We ran r2SCAN on the (100) face of BaAg2Au3 intermetallic (Cmcm) and found that its E_surf is 0.65 J/m².
We ran r2SCAN on the (211) face of Zr6Rh7Al16 intermetallic (Fm-3m) and found that its E_surf is 2.02 J/m².
We ran r2SCAN on the (20-1) surface of Nb3WMo6 (P21/m) and found that its E_surf is 3.19 J/m².
We ran r2SCAN on the (001) ordered Hf2.5Zr0.5N2 surface (C2/m) and found that its E_surf is 2.36 J/m².
We ran r2SCAN+rVV10 on the (0001) ordered In0.5Ga0.5Se0.5S0.5 surface (P-3m1) and found that its E_surf is 0.13 J/m².
When the (010) ZnNa2GeO4 surface (Pc) is calculated with r2SCAN, the E_surf is 0.64 J/m².
When the (210) surface of Ta3Ru5B2 (P4/mbm) is calculated with r2SCAN, the E_surf is 3.22 J/m².
When the (211) face of Nb3In intermetallic (Pm-3n) is calculated with r2SCAN, the E_surf is 1.92 J/m².
When the (11-20) ordered Mg0.75Zn0.25S surface (P3m1) is calculated with r2SCAN, the E_surf is 0.58 J/m².
We ran r2SCAN on the (0001) surface of NaVO2 (R-3m) and found that its E_surf is 1.14 J/m².
We ran r2SCAN on the (21-32) face of SrNi2Ir3 intermetallic (P6/mmm) (no spin) and found that its E_surf is 1.99 J/m².
We ran LDA on the (0001) face of BaAuGa intermetallic (P6_3/mmc) and found that its E_surf is 0.75 J/m².